First-principles data

We ran r2SCAN meta-GGA on Hf2LaNaO6 (Imm2, orthorhombic) (remark: doubtful) and found that its hole effective mass (harmonic mean over directions) is 1.917 m_0.
We ran DFT (PBE) on BaSrTi2O6 (I4mm) (+1.5% shear strain between [001] and [100]) (remark: doubtful) and found that its hole effective mass (harmonic mean over directions) is 1.274 m_0.
When Al3In2N8Sc3 (Cm, monoclinic) (ordering with Cm symmetry, 67% of pairs unlike) is calculated with revPBE, the hole effective mass (harmonic mean over directions) is 0.630 m_0.
We ran DFT (PBEsol) on O6Sc2SnZn (P-6m2, hexagonal) and found that its hole effective mass (harmonic mean over directions) is 6.589 m_0.
When a 2D sheet of PtS2Se2Zr is calculated with GLLB-SC, the hole effective mass (harmonic mean over directions) is 0.616 m_0.
When O6PbSrTi2 (Imm2, orthorhombic) is calculated with DFT (PBEsol) (remark: doubtful), the hole effective mass (harmonic mean over directions) is 1.006 m_0.
When Si2SSe3 (C2) is calculated with DFT (PBEsol), the hole effective mass (harmonic mean over directions) is 0.914 m_0.
When MgSiO3 (C2/m) (+2% biaxial strain in the (001) plane, other dimensions held) is calculated with DFT-LDA (remark: doubtful), the hole effective mass (harmonic mean over directions) is 6.248 m_0.